DFT results

With DFT-r2SCAN, we obtain for Al6WZr (C2/m) a magnetic moment per atom of 0.00 μ_B/atom. Calculations on SnRh2Ge (P2_1/c) with DFT-r2SCAN yield a magnetic moment per atom of 0.00 μ_B/atom.